NiAs2O4 (space group P42/mbc) by Boltzmann equation in r2SCAN+U → share of the lattice thermal conductivity that is tunnelling between modes at 300 K by the Boltzmann equation in r2SCAN+U 6.00 %, mean width of the phonons, as a share of their frequency, at 300 K by the Boltzmann equation in r2SCAN+U 1.50 %
AgZnGaTe3 (space group C2221) by HSE06 → computed least direct gap 1.37 eV, density 5.74 g/cm³, energy above competing phases 9 meV/atom
Sc3Se2S (space group #71) by r²SCAN → least plasma energy over polarisations 2.38 eV, ratio of the second-greatest to the greatest of the three principal plasma energies 0.78, share of sunlight that a flat surface absorbs 42 %, transmittance of daylight through a film 10 nm thick 67 %, plasmonic quality −ε1/ε2 at 633 nm 0.96, reflectance at 633 nm 64 %
CuNbO3 (space group C2/m) by r²SCAN → density 4.93 g/cm³, energy above competing phases 32 meV/atom, cohesive energy 5.91 eV/atom
LuSe2 (space group #12) by r²SCAN → volume 27.0 Å³/atom
LuMn6Ge6 (space group P6/mmm) by r²SCAN → shear modulus 100 GPa, Young's modulus 241 GPa
SrKBP2O8 (space group #9), (100) facet by r²SCAN → surface energy 0.62 J/m2
Co5Al3 (space group Cmmm) by r²SCAN → volume 11.4 Å³/atom
AgGe4Te5 (space group I4/mmm) by r2SCAN+rVV10, harmonic → lowest phonon among the waves that double the cell (negative if imaginary) by r2SCAN -86 cm⁻¹, highest phonon at Γ without the LO shift by r2SCAN 128 cm⁻¹, lowest optical phonon at Γ (negative if imaginary) by r2SCAN -82 cm⁻¹, top of the phonon spectrum by r2SCAN 167 cm⁻¹, most imaginary phonon (negative, or 0 if there is none) by r2SCAN -86 cm⁻¹
orthorhombic dicobalt silicide by Meep, on r2SCAN → wire-grid extinction ratio at 365 nm 22.7 dB, wire-grid transmittance at 365 nm 65 %
Heusler Co2ZrSn (space group Fm-3m) by r2SCAN+DMFT at 600 K with a fixed double counting → resistivity's change with a tenth of the assumed scattering rate 24 %, paramagnet's electronic thermal conductivity at 600 K by DMFT 6.7 W/(m K)
As16Te3 (space group #166) by r2SCAN+rVV10 → magnetic moment 0.00 μB/atom